Computed values

With PBEsol, we obtain for the band of the La-O stretch of OH bonded to two La and Mo (mixed with the antisymmetric La-O stretch of O bonded to three La and Mo; one mode per cell) at the reacting site after the step O-H* + MoO2Cl2 → O-MoO2Cl* + HCl on hydroxylated (0001) surface of hexagonal La<sub>2</sub>O<sub>3</sub> with 10.0 OH groups per square nanometer (computational cell 1.2 nm² in area) (remark: one of several forms of this termination; the product may have lower forms) an average bond length for the stretching mode of 2.589 angstrom.

With r²SCAN+rVV10//rev-vdW-DF2, we obtain for the dissociation of adsorbed CH<sub>3</sub>OH to adsorbed CH<sub>3</sub>O and H on Ru(0001) with 2.5 preadsorbed acetylacetonate ligands per nm² (1.59 nm² cell, acac: acetylacetonate) (remark: the same calculation in rev-vdW-DF2 missed its lab check on clean surfaces' barriers; any barrier to entering the layer is left out) a transition-state energy referenced to the vapour-phase reactant of -0.22 eV.

Calculations on Be at the Ti position in TiSi<sub>2</sub> (titanium disilicide) in Fddd, no. 70 with r²SCAN yield a net Bader charge of beryllium of 1.40 e, a Be site moment, m(Be) of 0 μB, a closest Be-Si contact of 2.44 angstrom and a closest Be-Ti contact of 2.94 angstrom.

Calculations on interstitial Li in wurtzite CdS in P63mc (in the growth that favours it most, with chemical potentials relative to the elements of -1.48 eV for Li) with r²SCAN+rVV10 with HSE06 band edges + a hydrogenic model with r²SCAN's band mass (remark: a lower state may be missing; not checked against measurements) yield a formation energy E<sub>f</sub> of the defect with charge 0 for a Fermi level at the top of the valence band of 1.01 eV.

Calculations on the reaction SiH3Cl* → SiH2Cl* + H* on Si-terminated CoSi2(111) precovered with 2.7 Me-amd per nm² (1.49 nm² cell, Me-amd: N,N'-dimethylacetamidinate) with optB88-vdW//rev-vdW-DF2 (remark: the same calculation in rev-vdW-DF2 missed its lab check on clean surfaces' barriers; the layer rearranges into a lower form than its reference; the layer has a lower arrangement that the search missed; DFT didn't follow the whole path) yield an activation energy of the reverse reaction from the separately adsorbed products of 1.43 eV.

Calculations on an O atom (bonded to 1 Ga and 3 Zn; to 1 Ga and 2 Zn without the defect; 2.41 Å from the defect) at an O vacancy with one H 3.4 Å away (charge -1; as H on metal; the missing O was bonded to 1 Ga and 2 Zn; the metals nearest to the vacant site are Zn at 1.6 Å, Zn at 1.7 Å, Zn at 2.1 Å, Zn at 2.2 Å and Zn at 3.3 Å) in amorphous In-Ga-Zn oxide (In:Ga:Zn = 1:1:4) with LAK on r²SCAN geometries (remark: such values missed their lab check; a learned potential made the glass; it may ionize in a larger cell; metals trap two of the electrons, and in HSE06 such forms are almost never as stable as charge +1; includes a lasting rearrangement of the glass) yield a ¹⁷O quadrupole coupling C_Q (eQV_zz/h) of 1.94 MHz.

With G0W0@ωB97X-D3(BJ)//ωB97X-D3(BJ), we obtain for gaseous MoCl3 (name: molybdenum trichloride) (remark: not checked against measurements) a binding energy of occupied level 1 counted down from the HOMO, degenerate levels counted once of 9.4 eV, a binding energy of occupied level 2 counted down from the HOMO, degenerate levels counted once of 9.9 eV, a binding energy of occupied level 3 counted down from the HOMO, degenerate levels counted once of 12.0 eV, a binding energy of occupied level 4 counted down from the HOMO, degenerate levels counted once of 12.4 eV, a binding energy of occupied level 5 counted down from the HOMO, degenerate levels counted once of 12.6 eV and a binding energy of occupied level 6 counted down from the HOMO, degenerate levels counted once of 13.3 eV.

Calculations on the reaction MoCl5* → MoCl4* + Cl* on Mo(110) precovered with 5.3 CO per nm² (1.12 nm² cell) with rev-vdW-DF2 (remark: this method missed its lab check on clean surfaces' barriers; an adsorbed state may be short-lived; it may split as it lands) yield an E<sub>TS</sub> − E<sub>IS</sub>, with the adsorbed reactant as initial state of 0.16 eV.